DFT-PBEsol run on triclinic Al2 Cr1 S4 in P-1 finished: magnetic moment per atom = 0.00 μB per atom
HSEsol+SOC run on In4AgAl3 in P4/mmm finished: mean atomic volume = 20.5 Å^3/atom
PBEsol+DMFT run on orthorhombic Pt1 Ru3 in Imm2, fixed Ru3Ni cell finished: calculated energy gap = 0.00 eV
DFT-HSE06 run on trigonal Hg2 Pb4 Se1 Te5 in P3m1 finished: heat of formation = -0.29 eV/atom
DFT-r2SCAN run on hexagonal Ba2 I6 Sr1 in P-62m, -0.8% [11-20] uniaxial strain finished: strain-induced change in total energy = 0.229 meV per atom, axial stress under uniaxial loading (tensile positive) = -0.207 GPa
DFT (LDA) run on cubic Al1 Co1 Cu1 Mn1 in F-43m finished: calculated energy gap = 0.00 eV
PBEsol+DMFT run on cubic Fe2 Mn1 Pd1 in Fm-3m finished: largest persistent d-electron local moment in the paramagnet = 2.999 μB, instantaneous d-shell moment (maximum over sites) = 3.327 μB
DFT-r2SCAN run on monoclinic Ru1 Ta2 in C2/m, -2.4% [100] uniaxial strain finished: longest Ru bond length in the first coordination shell = 3.300 angstrom, strain averaged over the two transverse directions = 0.775 %
DFT-r2SCAN run on CuCoRhF6 in P312 (remark: doubtful: the run may have ended in a false, metastable or unconverged electronic or spin state) finished: mean atomic volume = 11.8 Å^3/atom
MGGAC run on cubic Rh1 Ta1 in Pm-3m, fixed ScRh cell finished: R at 589 nm = 30.48 %, refractive index at a wavelength of 589 nm = 2.035, extinction coefficient at 589 nm = 1.581, refractive index at a wavelength of 193 nm = 1.073, extinction coefficient at 193 nm = 2.878
DFT (LDA) run on tetragonal Cs2 F5 Hf1 K1 O1 in I4mm finished: bulk modulus = 49 GPa
DFT-HSE06 run on orthorhombic Rh1 Ti3 in Cmcm finished: Debye temperature from elastic wave velocities = 461.6 K